First-principles data

ordered YPt2In0.5Ga1.5 in P-4m2, #115 / r²SCAN / ħω_p: 4.52 eV / r.m.s. Fermi speed: 5.64 ×10⁵ m/s / product of resistivity and mean free path: 14.5 ×10⁻¹⁶ Ω m² / minimum plasma energy ħω_p: 3.71 eV / maximum plasma energy ħω_p: 4.88 eV / ρλ along the most favorable axis: 12.4 ×10⁻¹⁶ Ω m²